PBEsol ΔSCF on r2SCAN+rVV10 geometries predicts that an O atom (in C8H20N2OTa; bonded to H and Ta; accepting an H bond from O) of the adsorbed product of the step O-Ta(NtBu)(NEt2)2* + H2O → O-Ta(NtBu)(NEt2)(OH)* + HNEt2 (earlier: Ta(NtBu)(NEt2)3 binds at O-H and loses NEt2 as HNEt2) on hydroxyl-terminated hexagonal La2O3(0001) with a surface OH density of 10.0 nm⁻² (coverage 0.83 per nm²) (remark: not checked against measurements; one of several forms of this termination; the surface is metastable, as it has a lower form; the product may have lower forms; a little less sure, as it converged slowly) has a core-level O 1s binding-energy shift (relative to O bonded to 2 H in gaseous H2O) of -4.55 eV.